gaseous Zn(CF3), name: (trifluoromethyl)zinc; ωB97M-V//ωB97X-D3(BJ); Zn 4s share of the orbital emptied by vertical ionization: 54 %; C 2s share of the orbital emptied by vertical ionization: 14 %; C 2p share of the orbital emptied by vertical ionization: 11 %; F 2p share of the orbital emptied by vertical ionization: 8 %; share of the orbital emptied by vertical ionization that lies outside the free atoms' occupied shells: 14 %; root-mean-square radius of the orbital emptied by vertical ionization: 1.8 Å